amorphous InGaZnO₄ with a low mass density of 5.24 g cm⁻³, Ga atom (bonded to 4 O; 3.94 Å from the defect) (the lower in coupling of 2 such) at interstitial H (charge +1; as a hydroxyl; nearest metals Zn at 2.7 Å, Zn at 2.7 Å, Zn at 2.7 Å, Zn at 3.5 Å and In at 3.8 Å)
functional: HSE06 on r²SCAN geometries
remark: such values missed their lab check; a learned potential made the glass
gallium-71 quadrupolar coupling C_Q: -31.8 MHz